Calculated properties

r²SCAN gives tetragonal CeNi2Sn2 in P4/nmm a maximum local magnetic moment of 0.96 Bohr magnetons, a saturation magnetisation μ_0M_s of 0.00 T, a spin polarization ratio at the Fermi energy (absolute value) of 0.00 % and an energy advantage of parallel spin alignment over the best alternative arrangement of -9 meV per magnetic atom. r²SCAN+U gives spinel cobalt ferrite in Fd-3m a modulus of rigidity of 71 GPa and a Young's modulus E of 190 GPa. r²SCAN gives Sm2O2Se in P-3m1 a K0 of 114 GPa. r²SCAN predicts that tetragonal AsBeCaF in P4/nmm has a formation enthalpy of -2.09 eV per atom.